Q: What does r2SCAN+rVV10 give for hexagonal HfCl3 (hafnium trichloride) [P6_3/mcm]?
A: The color coordinate L* is 65, the color coordinate a* is -9, the b* coordinate in CIELAB colour space is 42 and the chroma (C*ab) is 42.

Task: estimate the r2SCAN meta-GGA result for orthorhombic TaRh6Pt5 [Cmmm].
Answer: color coordinate L* 86, color coordinate a* 2, b* coordinate in CIELAB colour space 1 and chroma (C*ab) 3

Q: What does r2SCAN meta-GGA give for CuIn [Cmcm]?
A: The color coordinate L* is 88, the color coordinate a* is -2, the b* coordinate in CIELAB colour space is -2 and the chroma (C*ab) is 2.

Task: estimate the r2SCAN+rVV10 result for trigonal Cr3Se4 [P-3m1].
Answer: color coordinate L* 61, color coordinate a* 3, b* coordinate in CIELAB colour space -4 and chroma (C*ab) 5

Q: What does r2SCAN meta-GGA give for rhombohedral LiY4ZnAl2 [R-3m]?
A: The color coordinate L* is 77, the color coordinate a* is 2, the b* coordinate in CIELAB colour space is 0.00 and the chroma (C*ab) is 2.

Task: estimate the r2SCAN meta-GGA result for rhombohedral Ca3Ni6PtB2 [R-3m].
Answer: color coordinate L* 79, color coordinate a* 1, b* coordinate in CIELAB colour space 4 and chroma (C*ab) 5

Task: estimate the r2SCAN meta-GGA result for BaNiAuSn2 [P4/nmm].
Answer: color coordinate L* 77, color coordinate a* 2, b* coordinate in CIELAB colour space 15 and chroma (C*ab) 15

Task: estimate the r2SCAN meta-GGA result for monoclinic AgZn4Al [C2/c].
Answer: color coordinate L* 89, color coordinate a* 0.00, b* coordinate in CIELAB colour space -3 and chroma (C*ab) 3

Q: What does r2SCAN meta-GGA give for orthorhombic Sc4B3C4 [Cmmm]?
A: The color coordinate L* is 64, the color coordinate a* is 2, the b* coordinate in CIELAB colour space is 3 and the chroma (C*ab) is 3.

Q: What does r2SCAN meta-GGA give for orthorhombic SrZn2Ga [Amm2]?
A: The color coordinate L* is 79, the color coordinate a* is 1, the b* coordinate in CIELAB colour space is -4 and the chroma (C*ab) is 4.

Task: estimate the r2SCAN meta-GGA result for orthorhombic Ca3Pt2Sn7 [Cmmm].
Answer: color coordinate L* 79, color coordinate a* 2, b* coordinate in CIELAB colour space 4 and chroma (C*ab) 4

Q: What does r2SCAN meta-GGA give for monoclinic Pd8Ge2Se [C2/m]?
A: The color coordinate L* is 78, the color coordinate a* is 2, the b* coordinate in CIELAB colour space is 4 and the chroma (C*ab) is 4.